With LAK on r2SCAN geometries, we obtain for an In atom (bonded to 4 O and 1 H; to 6 O without the defect; 1.91 Å from the defect) at an O vacancy holding one H (charge -1; as H on metal; the missing O was bonded to 1 In, 1 Ga and 1 Zn; nearest metals Ga at 1.4 Å, In at 1.7 Å, Zn at 2.2 Å, Zn at 3.3 Å and In at 3.5 Å) in amorphous-phase InGaZnO4 (remark: such values missed their lab check, which had only other elements; a learned potential made the glass; metals trap two of the electrons, and in HSE06 such forms are almost never as stable as charge +1) a ¹¹⁵In NQCC (C_Q) of 120 MHz.